First-principles data

Formula & Symmetry & Case & Theory & Result \\
\hline
potassium dititanate (K2Ti2O5) & Pbam, orthorhombic & - & r2SCAN & volume 13.8 Å³/atom \\
Sr3Sc2O5F2 & I4/mmm, tetragonal & - & HSE06 & calculated band gap 5.29 eV \\
RaCl2 & Pnma & - & r2SCAN+rVV10 & volume 31.1 Å³/atom \\
TiGe3O8 & C2/m, monoclinic & - & r2SCAN & volume 9.6 Å³/atom \\
TiCd3 & P-6m2 & (10-10) surface & r2SCAN+rVV10 & surface energy 1.04 J/m2 \\
Zn2Au3TaO6 & C2/m, monoclinic & - & r2SCAN & shear modulus 41 GPa; Young's modulus 112 GPa \\
Rb12Zn17SnS24 & C2, monoclinic & - & HSE06 & calculated band gap with spin-orbit coupling 2.70 eV \\
CaTi6VN8 & Fm-3m, cubic & - & r2SCAN & largest atomic moment 1.10 μB; magnetisation 0.00 T; size of the spin polarisation at Fermi level 0.00 %; lead of parallel spins over the best other order -27 meV per magnetic atom \\